Computed values

r2SCAN+rVV10 predicts that a freestanding GaN thin film with (0001) orientation and 6 cation layers derived from the wurtzite structure (P63mc) (2×2 cell (35 Å²), adsorbed ion pairs at 4 per cell, F⁻ on the positive face, H⁺ on the negative face) (remark: not checked against measurements; the relaxation didn't fully converge) has a mean bond length of F bound to 2 cations (at the polarization's positive face) of 2.08 Å, a mean Bader charge of F bound to 2 cations (at the polarization's positive face) of -0.76 e, a mean bond length of F bound to 3 cations (at the polarization's positive face) of 2.17 Å, a mean Bader charge of F bound to 3 cations (at the polarization's positive face) of -0.77 e, a mean bond length of N bound to 4 cations (at the polarization's positive face) of 1.97 Å and a mean Bader charge of N bound to 4 cations (at the polarization's positive face) of -1.53 e.

r2SCAN+rVV10 gives a free-standing (010) slab of monoclinic (P21/c) Hf0.5Zr0.5O2 with 6 cation layers (Hf and Zr alternating plane by plane, 2 surface O swapped for 2 F apiece on each side of a cell of area 27 Å²) (remark: not checked against measurements) a mean bond length of F bound to 2 cations (at the face with the lower vacuum level) of 2.15 Å, a mean Bader charge of F bound to 2 cations (at the face with the lower vacuum level) of -0.74 e, a mean bond length of O bound to 3 cations (at the face with the lower vacuum level) of 2.07 Å and a mean Bader charge of O bound to 3 cations (at the face with the lower vacuum level) of -1.28 e.